Computed values

* ordered PbGeS$_{0.5}$Te$_{1.5}$ in R3m, (0001) biaxial strain, ε = +1.2%: HSE lowest Γ-point phonon frequency excluding acoustic modes (imaginary reported as negative) 21.17 cm^-1
* lonsdaleite germanium, -1% axial strain in the [1$\bar{1}$00] direction: r²SCAN lowest Γ-point phonon frequency excluding acoustic modes (imaginary reported as negative) 55.68 cm^-1
* PbLi$_2$S$_3$ in Imm2: GGA-PBEsol lowest Γ-point phonon frequency excluding acoustic modes (imaginary reported as negative) 71.45 cm^-1
* ordered LiTlS$_{0.5}$Te$_{1.5}$ in C2, (001) biaxial strain, ε = +0.5%: HSE lowest Γ-point phonon frequency excluding acoustic modes (imaginary reported as negative) 42.55 cm^-1
* ordered Hg$_{0.5}$Zn$_{0.5}$Se in R3m: r²SCAN lowest Γ-point phonon frequency excluding acoustic modes (imaginary reported as negative) 29.74 cm^-1, average κ$_L$ at 300 K 1.489 W/m·K, κ$_{ph}$(300 K) perpendicular to the c axis 1.716 W/m·K, direction-averaged lattice contribution to the thermal conductivity at 300 K with every element isotopically pure 1.506 W/m·K
* AuAgS$_2$ in C2/m, +1% axial strain in the [100] direction: r2SCAN+D3(BJ) lowest Γ-point phonon frequency excluding acoustic modes (imaginary reported as negative) 40.87 cm^-1
* BaPd3Ga2 in P6/mmm: GGA-PBEsol lowest Γ-point phonon frequency excluding acoustic modes (imaginary reported as negative) 34.79 cm^-1, e-ph resistivity at 300 K (I ∥ ab) 38.23 μΩ·cm, phonon contribution to the c-axis resistivity at 300 K 8.077 μΩ·cm, electron-phonon mass enhancement parameter λ 0.279, electron mean free path (EMFP) at 300 K 13.52 nm
* Sn$_2$NiRuNb$_2$ in I$\bar{4}$2d: r²SCAN lowest Γ-point phonon frequency excluding acoustic modes (imaginary reported as negative) 93.77 cm^-1
* CsLiS in P-6m2: PET-OMAD-S (machine-learned potential) lowest Γ-point phonon frequency excluding acoustic modes (imaginary reported as negative) 96.38 cm^-1
* SC16 gallium arsenide, (111) biaxial strain, ε = +0.75%: GFN1-xTB (tight binding) lowest Γ-point phonon frequency excluding acoustic modes (imaginary reported as negative) 50.95 cm^-1
* LiHS in Ama2: r²SCAN lowest Γ-point phonon frequency excluding acoustic modes (imaginary reported as negative) 133.8 cm^-1, one-third of the trace of the high-frequency dielectric tensor 2.977, directionally averaged long-wavelength refractive index 1.725
* Ga$_2$InSb$_3$ in I$\bar{4}$m2, at 2 gigapascals: r²SCAN lowest Γ-point phonon frequency excluding acoustic modes (imaginary reported as negative) 50.17 cm^-1, average κ$_L$ at 300 K 14.40 W/m·K, κ$_{ph}$(300 K) perpendicular to the c axis 15.84 W/m·K, direction-averaged lattice contribution to the thermal conductivity at 300 K with every element isotopically pure 14.58 W/m·K
* MoN2 in P-6m2, at 5 GPa: r²SCAN lowest Γ-point phonon frequency excluding acoustic modes (imaginary reported as negative) 583.2 cm^-1, average κ$_L$ at 300 K 171.1 W/m·K, κ$_{ph}$(300 K) perpendicular to the c axis 158.0 W/m·K, phonon thermal conductivity along the c-axis at 300 K 197.4 W/m·K, direction-averaged lattice contribution to the thermal conductivity at 300 K with every element isotopically pure 240.2 W/m·K
* Sr$_4$AsBiO in I4mm: GGA-PBEsol lowest Γ-point phonon frequency excluding acoustic modes (imaginary reported as negative) 60.08 cm^-1
* RuPbTeO$_6$ in P312, (0001) biaxial strain, ε$_∥$ = +2%, ε$_⊥$ = 0: GGA-PBEsol lowest Γ-point phonon frequency excluding acoustic modes (imaginary reported as negative) 68.21 cm^-1
* Zn$_2$NiCo in P4/mmm: SOGGA lowest Γ-point phonon frequency excluding acoustic modes (imaginary reported as negative) 85.01 cm^-1